Simulation summary

DFT (r2SCAN) predicts that Sr<sub>3</sub>Rh<sub>2</sub>Zn (R-3c) has a free-carrier plasma frequency of 2.52 eV, a r.m.s. Fermi speed of 4.52 ×10⁵ m/s, an interconnect figure of merit ρλ of 39.8 ×10⁻¹⁶ Ω m², a min. plasma freq. of 1.88 eV, an ω<sub>p</sub>,max of 3.45 eV and an electrical resistivity times electron mean free path (ρ·λ) for transport along the best axis of 22.1 ×10⁻¹⁶ Ω m².